| Compound | Space group | Method | Remark | Mixing energy relative to Pt5In and Pt5Ga in the Cmmm structure [meV/atom] |
|---|---|---|---|---|
| ordered Pt5In0.5Ga0.5 | C2/m, #12 | optB86b-vdW | doubtful: it includes the strain energy of another functional's geometry | 7.134 |